A slab cut parallel to the (11-20) plane of AlBN2 (roughly 9 Å in thickness, a {110} face of the cubic parent, outermost nitrogen substituted with phosphorus) was studied in HSE06@PBE, where its calculated smallest direct gap equals 3.070 eV.
Within DFT-HSE06, the (11-20) face of ZnK4P2 (R-3m) (8.5 Å slab) is found to have a calculated smallest direct gap of 0.794 eV.
InSc5N6 (C2/m) was studied in DFT-PBEsol, where its calculated smallest direct gap equals 0.432 eV.
Within DFT-PBEsol, corundum-type In2O3 (R-3c) is found to have a calculated smallest direct gap of 1.170 eV. Experimentally, In2O3 (Ia-3) has a band gap of 2.6 eV.